* elpasolite Cs2KLuF6: PBE magnetic moment 0.00 μ_B/atom
* Ti5V2B12 [Immm]: r2SCAN formation enthalpy -1.06 eV atom⁻¹
* Sc2RhIr4AlB2 [P4/mbm]: r2SCAN average volume per atom 13.2 Å^3/atom
* Cr3O4 [I41/amd]: r2SCAN bulk modulus B 173 GPa